- surface reaction HCOOH(ads) + Cl(ads) → HCOO(ads) + HCl(ads) on Mo(110) bearing 5.3 preadsorbed Cl per nm², 1.12 nm² surface supercell: optB88-vdW//rev-vdW-DF2 (remark: the same calculation in rev-vdW-DF2 missed its lab check on clean surfaces' barriers; only an estimate, as no saddle converged) TS energy shift, covered minus clean surface, gas-referenced 0.73 eV
- reaction Ru(PhEt)(chd)* → Ru(chd)* + PhEt* on Ru(0001) precovered with 0.6 PhEt per nm², 1.59 nm² cell, PhEt: ethylbenzene, chd: 1,3-cyclohexadiene: optB88-vdW//rev-vdW-DF2 (remark: the same calculation in rev-vdW-DF2 missed its lab check on clean surfaces' barriers; the clean surface's value is doubtful; DFT didn't follow the whole path) TS energy shift, covered minus clean surface, gas-referenced -0.15 eV